First-principles data

compound; system; functional; remark; nuclear quadrupole coupling constant C_Q of ⁷¹Ga [MHz]; quadrupole asymmetry parameter η
amorphous InGaZnO4 of low density (4.75 g/cm³); "Ga atom (bonded to 4 O; 3.19 Å from the defect) at an O vacancy holding one H (charge -1; as H on metal; the missing O was bonded to 2 In and 1 Zn; nearest metals Zn at 1.8 Å, In at 2.3 Å, In at 2.3 Å, Ga at 3.2 Å and Ga at 3.7 Å)"; r2SCAN meta-GGA; "such values missed their lab check; a learned potential made the glass; metals trap two of the electrons, and in HSE06 such forms are almost never as stable as charge +1"; -17.4; 0.48